We ran DFT (PBE) on cubic Mg<sub>4</sub>TiSiO<sub>8</sub> (space group F-43m) and found that its mean atomic volume is 10.4 Å3/atom. When monoclinic strontium gadolinium bismuth oxide (Sr<sub>2</sub>GdBiO<sub>6</sub>) (space group P2<sub>1</sub>/c) is calculated with PBE+U, the cell parameter a is 5.982 Å, the unit cell dimension b is 6.130 Å, the unit cell dimension c is 10.41 Å and the conventional-cell β is 124.9 deg. When a sheet of NbS2 is calculated with DFT (PBEsol), the electronic density of states near the Fermi level (within about 0.2 eV) is 0.842 states/eV per atom and the mean in-plane stiffness (2D Young's modulus) is 93.09 N/m. When monoclinic yttrium scandium gallium nitride (YScGa<sub>4</sub>N<sub>6</sub>) (space group Cm) (under biaxial strain of -1.2% in the (001) plane) is calculated with DFT (PBE), the theoretical electronic band gap is 2.63 eV. When orthorhombic ZrTi<sub>2</sub>TaVN<sub>5</sub> (space group Imm2) ([001] axis strained uniaxially by -3%) is calculated with DFT-LDA, the electronic density of states near the Fermi level (within about 0.2 eV) is 0.587 states/eV per atom and the maximum atom-resolved spin moment is 0.000 μ_B. When tetragonal strontium ruthenium niobium oxide (Sr<sub>2</sub>RuNbO<sub>6</sub>) (space group I4/m) (under biaxial strain of +1.5% in the (001) plane) is calculated with HSE06 hybrid DFT, the theoretical electronic band gap is 0.00 eV. We ran MACE-MPA-0 (machine-learned potential) on HFeSe2 (space group Pnnm) (+1.5% biaxial strain in the (100) plane) and found that its mean atomic volume is 14.7 Å3/atom. When monoclinic copper cadmium tin oxide (Cu<sub>2</sub>CdSnO<sub>4</sub>) (space group C2/m) (under biaxial strain of -1% in the (001) plane) is calculated with PBEsol+U, the mean atomic volume is 13.7 Å3/atom. We ran GFN1-xTB (tight binding) on tetragonal In<sub>2</sub>PAs (space group P-4m2) (under biaxial strain of -1.2% in the (001) plane) and found that its mean atomic volume is 27.0 Å3/atom. When tetragonal intermetallic Zr<sub>4</sub>IrCu<sub>3</sub> (space group P4/mmm) is calculated with DFT (PBEsol), the cell parameter a is 6.470 Å, the unit cell dimension c is 3.244 Å, the crystallographic density D<sub>x</sub> is 9.146 g cm⁻³ and the average nearest-neighbor distance ⟨d<sub>NN</sub>⟩ is 2.803 Å. We ran DFT (PBE) on orthorhombic WMoGeSi<sub>3</sub> (space group Amm2) ([100] axis strained uniaxially by +3%) and found that its strain energy per atom is 14.59 meV per atom and its tension-positive uniaxial stress is 10.91 GPa. When tetragonal barium titanium tin oxide (Ba<sub>2</sub>TiSnO<sub>6</sub>) (space group P4/mmm) (+2% biaxial strain in (001), no Poisson relaxation) is calculated with DFT (PBEsol), the strain energy per atom is 12.17 meV per atom and the average of the two in-plane principal stresses (tension taken as positive) is 6.917 GPa.